First-principles data

Task: estimate the r2SCAN+rVV10 result for the rutile-structured magnesium fluoride (100)–cobalt(0001) interface (remark: this method failed a lab check: a work of adhesion's change between two substrates).
Answer: work of separation 0.42 J/m2, work of adhesion (lesser of the work of separation and twice the metal surface energy) 0.42 J/m2 and contact angle 147 degrees

Task: estimate the r2SCAN+rVV10 result for I4/mcm Hf2Si(101) on Pnma BiF3(010).
Answer: shortest distance across the interface 1.95 angstrom and interface dipole potential -2.25 eV

Q: What does r2SCAN+rVV10 with HSE06 band edges give for scandium diboride (0001) (P6/mmm)/molybdenum disulfide (0001) (R3m) (remark: this method failed a lab check: a barrier's change between two metals on one substrate)?
A: The E_c − E_F at the interface is 0.53 eV and the E_F − E_v at the interface is 0.88 eV.

Q: What does r2SCAN+rVV10 give for Cmce P(010) on I-42m Cu2ZnGeSe4(101)?
A: The work of separation is 0.34 J/m2, the shortest distance across the interface is 2.24 angstrom and the interface dipole potential is -0.44 eV.

Task: estimate the r2SCAN result for LaRu2 in contact with AlGaN2(000-1).
Answer: specific interfacial energy 0.17 J/m2

Task: estimate the r2SCAN+rVV10 result for a gold(111) (Fm-3m)/gadolinium niobate (010) (C2/c) junction (remark: this method failed a lab check: work of separation).
Answer: work of separation 0.57 J/m2

Q: What does r2SCAN+rVV10 with HSE06 band edges give for lead sulfide (100) (Fm-3m)/strontium titanate (100) (Pm-3m)?
A: The ΔE_v (PbS relative to SrTiO3) is 2.46 eV.

Task: estimate the r2SCAN+rVV10 result for a boron suboxide (01-12) (R-3m)/manganese sulfide (100) (Fm-3m) junction.
Answer: work of separation 1.88 J/m2, shortest distance across the interface 1.93 angstrom and interface dipole potential 1.28 eV

Q: What does r2SCAN with HSE06 band edges give for titanium digermanide in contact with silicon(001)?
A: The E_c − E_F at the interface is 0.28 eV and the E_F − E_v at the interface is 0.84 eV.

Task: estimate the r2SCAN+rVV10 with HSE06 band edges result for copper zinc silicon sulfide (110) (Pmn21)/manganese(II) fluoride (101) (P42/mnm).
Answer: ΔE_v (Cu2ZnSiS4 relative to MnF2) 1.44 eV and ΔE_c (Cu2ZnSiS4 relative to MnF2) -0.68 eV

Task: estimate the r2SCAN+rVV10 with HSE06 band edges result for CaZn2As2(10-11) (P-3m1)/sodium chloride (100) (Fm-3m).
Answer: ΔE_v (CaZn2As2 relative to NaCl) 4.21 eV and ΔE_c (CaZn2As2 relative to NaCl) -1.26 eV

Q: What does HSE06 + SOC give for the AlxGa1−xN (x = 0.75)/AlxGa1−xN (x = 0.875) heterojunction, pseudomorphic on AlN(0001) (remark: this method failed a lab check: barrier for holes)?
A: The ΔE_v (Al0.75Ga0.25N relative to Al0.875Ga0.125N) is 0.075 eV.